Simulation summary

the step H2O* → OH* + H* on COD-precovered Ru(0001) (1.3 COD/nm²) (1.59 nm² cell, cod: 1,5-cyclooctadiene) was studied in rev-vdW-DF2 (remark: this method missed its lab check on clean surfaces' barriers; the clean surface's cell may differ in width), where its ΔEa,app (covered − clean), with gas-phase reference states equals -0.06 eV.